Simulation summary

hydroxylated α-Al₂O₃(0001) with 15.3 bridging OH/nm², reaction O-AlMe2* + H2O2 → O-AlMe(OMe)* + H2O (oxidant's insertion; following O-H* + AlMe3 → O-AlMe2* + CH4; the grafted Al is bonded to one O and one OH of the surface), surface supercell of 1.37 nm² / transition-state theory on RPBE//r²SCAN+rVV10 (remark: not checked against measurements) / common logarithm of the barrier-crossing frequency per free site, in s⁻¹, from the gas at 1 Torr and 100 °C: -2.4 / common logarithm of the barrier-crossing frequency per free site, in s⁻¹, from the gas at 1 Torr and 200 °C: -1.6 / common logarithm of the barrier-crossing frequency per free site, in s⁻¹, from the gas at 1 Torr and 300 °C: -1.1 / common logarithm of the barrier-crossing frequency per free site, in s⁻¹, from the gas at 1 Torr and 400 °C: -0.7
N adsorbed on clean Al(111), coverage 10.9 nm⁻², cell area 0.83 nm² / r²SCAN+rVV10 (remark: a rebuilt layer, which a real surface needn't reach) / dbb(Al–Al), mean over intact back bonds, before modification, surface Al bonded to 1 added N: 2.834 Å / mean d(Al–Al) of intact back bonds, post-modification, surface Al with 1 added N: 2.867 Å
Si₃Ge (P-4m2) with a substitutional Sn concentration of 2.5×10²⁰/cm³ (2.08% of Ge lattice sites), chemically ordered alloy, periodic neutral impurities, r2SCAN lattice of the undoped host, spin-orbit coupling neglected / r2SCAN (remark: not checked against measurements) / VBM shift upon doping, with host-core alignment: 0.010 eV / spectral weight PKm(k) of the valence band edge state: 99 % / Sn character at the top of the valence band: 1.4 % / EC(doped) − EC(undoped) with the host cores aligned: -0.001 eV / CBM spectral weight: 100 % / Sn character of the CBM: 1.0 %
clean Rh(111), reaction SiH3(NiPr2) → SiH3* + NiPr2* (dissociative adsorption), surface supercell of 0.99 nm² / r²SCAN+rVV10 (remark: not checked against measurements; crowded by its periodic images; other bonds change too; r2SCAN+rVV10's magnetism here may be an artefact) / energy change on going from the separated reactants to the product: -3.83 eV
Gd-doped monoclinic Hf₀.₅Zr₀.₅O₂ (P21/c) with Gd on 6.25% of cation sites and charge-compensating vacancies on 1.56% of O sites, epitaxially strained to the (001) plane of the polar phase at +1% biaxial strain, in its own lowest-energy orientation, single Hf₁₅Zr₁₅Gd₂O₆₃ SQS / r²SCAN+rVV10 / average Bader charge of Gd: 2.20 e / average Bader charge of Hf: 2.72 e / average Bader charge of Zr: 2.68 e / average Bader charge of O: -1.35 e
HfZrO₄ (Pc, monoclinic), O vacancy (VO), polar o-phase, (001) planes stacked Hf/Zr/Hf/Zr, q = 0, O site with 2 × d(Hf–O) of 2.12–2.24 Å and 2 × d(Zr–O) of 2.15–2.26 Å / r2SCAN (remark: the vacancy's electrons may be shared out unevenly) / Bader charge on a single O atom at 3.9 Å from the defect centre: -1.32 e
In-Ga-Zn oxide (amorphous, 5:1:3 metal atomic ratio), In atom (neighbours O at 2.14, 2.14, 2.15 and 2.16 Å; nearest metal In at 3.15 Å; 1.99 Å from the defect) with the most spin in its sphere at an O vacancy (charge +1; the missing O was bonded to 4 In; nearest metals In at 2.0 Å, In at 2.3 Å, In at 2.4 Å, In at 2.6 Å and In at 3.7 Å) / HSE06 on r²SCAN geometries (remark: a learned potential made the glass; it may ionize in a larger cell; this form is never the stable one in HSE06) / s-projected atomic spin population (PAW sphere): 0.127 electrons / np↑ − np↓ within the atomic PAW sphere: 0.089 electrons / d-orbital spin population in the atom's PAW sphere: 0.005 electrons
W self-diffusion along the Σ17 (530)[001] symmetric tilt grain boundary in bcc W / PBEsol (remark: the same calculation in r2SCAN missed its lab check) / Em of the W vacancy along [001]: 1.32 eV / Em of the W vacancy along [3-50]: 1.32 eV / self-interstitial migration barrier along [001] (W): 1.06 eV / self-interstitial migration barrier along [3-50] (W): 1.59 eV
2H-WS2 (P63/mmc), interstitial H, 2H polytype, at the measured lattice, charge +1, D3h symmetry, local vibrational mode: the 2nd highest of 3 / r2SCAN / fractional contribution of the defect's hydrogen atom to the kinetic energy of the mode: 0.95 / angle between the c axis and the displacement of the defect H atom: 0 °
AlN(0001), with NH2 on three in four of the top Al atoms and NH3 on the rest, carrying the product of N-H* + RuO4 → N-RuO3(OH)*, reaction RuO3(OH)* + H2 → (RuO3(OH)·H2)* (with its H-H bond parted), 1.00 nm² cell, gas at 10 Pa / transition-state theory on HSE06-D3(BJ)//r²SCAN+rVV10 (remark: not checked against measurements; a higher saddle may lie on the way; a structure isn't fully relaxed; the polar slab has an unscreened field; the reference surface relaxed to a lower form; the surface rearranged as it relaxed) / log10 of the back-reaction rate constant in s⁻¹ at 250 °C: -21.3
a-Ga-Zn-O (cation ratio Ga:Zn = 1:2), Ga atom (bonded to 4 O; 2.37 Å from the defect) at interstitial H (charge -1; as a hydroxyl; nearest metals Zn at 2.4 Å, Ga at 2.4 Å, Zn at 2.4 Å, Zn at 2.7 Å and Zn at 2.7 Å) / HSE06 on r²SCAN geometries (remark: such values missed their lab check; a learned potential made the glass; metals trap two of the electrons, and in HSE06 such forms are almost never as stable as charge +1) / ⁷¹Ga quadrupole coupling C_Q (eQV_zz/h): 10.7 MHz
the gas-phase dissociative electron attachment e⁻ + RuMeF2 → RuMeF⁻ + F / CCSD(T)//ωB97X-D3(BJ) (remark: not checked against measurements; a structure keeps a stray imaginary mode) / thermodynamic threshold energy at 0 K: 2.84 eV